Simulation summary

formula & system & method & remark & result \\
\hline
amorphous In-Ga-O with In:Ga = 2:1 & Ga atom (bonded to 5 O; 2.51 Å from the defect) at interstitial H (charge +1; as a hydroxyl; nearest metals Ga at 2.5 Å, Ga at 2.6 Å, Ga at 2.6 Å, In at 2.8 Å and In at 2.9 Å) & LAK on r2SCAN geometries & such values missed their lab check; a learned potential made the glass & ⁷¹Ga quadrupolar coupling constant C_Q -23.7 MHz \\
a-SiO2 surface at a coverage of 4.1 OH/nm² & band of the O-H stretch of weakly hydrogen-bonded OH bonded to Si (one mode per cell) at the reacting site after the step O-H* + SiH2I2 → O-SiH2I* + HI, cell covering 1.5 square nanometres & rev-vdW-DF2 & one small patch, and a learned potential made the glass; the product may have lower forms & mean bond distance of the stretching bonds 0.982 Å \\
single Ta atom on freestanding pristine monolayer 1H-MoS2 & as adsorbed & r2SCAN+rVV10 & this method missed its lab check & absolute out-of-plane displacement from the sheet mid-plane 2.52 Å \\
organosilicate glass (SiCOH) with two methyl groups to three Si (modelled as Si27C18O45H54) & reaction Si-CH3 + HCl → Si-Cl + CH4 of one molecule with one Si-CH3 bond, at one 1.85 Å bond picked for a low product, with the attacked Si bonded to 3 O and 1 C, and the leaving C to 3 H and 1 Si at angles of 111°, 111° and 111° to the bond & rev-vdW-DF2 on r2SCAN+rVV10 geometries & the same calculation in r2SCAN+rVV10 missed its lab check on reaction energies; the glass is a bond-switching model & ΔEr (free gas + empty glass → reacted glass + free gaseous byproduct, < 0 if favorable) -1.06 eV \\
H_1 on monolayer MoS2 & - & r2SCAN+rVV10 & - & dTS(ad–S), shortest, lowest-barrier hop 1.71 Å; saddle-point height over the outermost atom of the clean surface, lowest-energy hopping path 0.84 Å; net atomic charge from Bader analysis at the saddle of the easiest hop 0.11 e; magnitude of the adatom's Hirshfeld magnetic moment (spin only) at the easiest hop's transition state 0.14 Bohr magnetons \\
clean (110) surface of tungsten & reaction MoO2Cl2 → MoO2Cl* + Cl* at a full inhibitor layer of 3-hexyne (bound by hexyne → C6H9* + ½ H2; 3.4 per nm²), at a gas pressure of 10 Pa, in a 1.48 nm² simulation cell & transition-state theory on optB88-vdW//r2SCAN+rVV10 & not checked against measurements; from a constrained structure, not a true saddle; the product can fall back, so it assumes a further step that takes 1 s; the top may be a constrained point on the way into the layer; with estimated vibrations & log10 of the net rate per site in s⁻¹ at 250 °C, ignoring competing reactions -2.2; log10 of the net rate per site in s⁻¹ at 400 °C, ignoring competing reactions -4.8; log10 of the net rate per site in s⁻¹ at 550 °C, ignoring competing reactions -6.5 \\
a-In–Ga–Zn–O with cation ratio In:Ga:Zn = 1:3:2 & O atom (bonded to 1 In and 2 Ga; 2.45 Å from the defect) at an O vacancy holding one H (charge +1; as H on metal; the missing O was bonded to 2 In and 1 Ga; nearest metals Ga at 1.8 Å, In at 2.1 Å, In at 2.2 Å, Ga at 3.1 Å and Ga at 3.2 Å) & LAK on r2SCAN geometries & such values missed their lab check; a learned potential made the glass & ¹⁷O quadrupolar coupling constant C_Q 5.51 MHz \\
reaction hfac* → CF3CCHC(CF3)O* + O* on Al-terminated θ-CuAl2(001) & hfac: hexafluoroacetylacetonate & harmonic transition-state theory on r2SCAN+rVV10//rev-vdW-DF2 & the same calculation in rev-vdW-DF2 missed its lab check on barriers; the surface itself rearranges & log10 k_fwd (s⁻¹) at 200 °C 10.7; log10 k_fwd (s⁻¹) at 300 °C 11.2; log10 k_fwd (s⁻¹) at 400 °C 11.5; base-10 logarithm of the per-site reverse rate constant in s⁻¹ at 300 °C and unit coverages -2.1 \\
gaseous AsH2(OiPr) & name: isopropoxyarsine & ωB97M-V//ωB97X-D3(BJ) & not checked against measurements; the ion is at best metastable & first adiabatic ionization energy 8.89 eV; adiabatic electron affinity -0.32 eV; vertical detachment energy (VDE) of the anion 1.04 eV \\
pristine ruthenium (0001) substrate & C atom (bonded to H and 2 C, and to Ru of the surface) of intact adsorbed hexafluoroacetylacetone (enol), coverage 0.99 × 10¹⁴ cm⁻² & PBEsol ΔSCF on r2SCAN+rVV10 geometries & not checked against measurements & core-level C 1s binding-energy shift (relative to C bonded to H and 2 C in gaseous Hhfac, after adding the adsorbate-free surface's work function) -2.17 eV \\
VO2 + Cl⁻ channel of DEA to gaseous VO2Cl & - & r2SCAN-D4//ωB97X-D3(BJ) & not checked against measurements & thermochemical threshold at 0 K 0.91 eV \\
O vacancy with added 2 F near the interface of orthorhombic Hf0.5Zr0.5O2(100) on amorphous SiO2 & in orthorhombic Hf0.5Zr0.5O2, 0.3 Å from interface 1 & r2SCAN meta-GGA & one site in one model; not checked against measurements & binding energy (positive if bound) relative to 2 separate atoms of interstitial F 5.9 Å into the amorphous SiO2 (Fermi level at mid-gap of orthorhombic Hf0.5Zr0.5O2) 4.48 eV; binding energy (positive if bound) relative to 2 separate atoms of interstitial F 5.9 Å into the amorphous SiO2 (Fermi level at the CBM of orthorhombic Hf0.5Zr0.5O2) 1.20 eV \\